First-principles data

PET-MAD-S 1.6 (machine-learned potential) predicts that rhombohedral Sn₂Pb₂SSeTe₂ [R3m, rhombohedral] (2/2 superlattice) has a ΔE_f of -0.46 eV atom⁻¹.
DFT-r2SCAN gives tetragonal MnPd₂Pt₂Ni₃ [I4mm, tetragonal] (1/1 superlattice) (remark: doubtful: it includes the strain energy of another functional's geometry) a ΔE_f of -0.20 eV atom⁻¹.
DFT-HSE06 gives monoclinic Sr₄BiSbBr₂ [P2₁/m, monoclinic] (2/2 superlattice) a ΔE_f of -1.58 eV atom⁻¹.
SevenNet-0 (machine-learned potential) predicts that RuBi [Pnma] has a ΔE_f of 0.24 eV atom⁻¹.
DFT-r2SCAN gives hexagonal La₂AuZnSiGe [P6̄m2, hexagonal] (1/1 superlattice) a ΔE_f of -0.87 eV atom⁻¹.
DFT-PBEsol gives rhombohedral Cu₅Sn [R32, rhombohedral] a ΔE_f of 0.01 eV atom⁻¹.
DFT-HSE06 gives tetragonal MoWB [P4/mbm, tetragonal] (1/1 superlattice) a ΔE_f of -0.31 eV atom⁻¹.
DFT-r2SCAN predicts that monoclinic Na₂TiCrSe₄ [P2/m, monoclinic] has a ΔE_f of -1.24 eV atom⁻¹.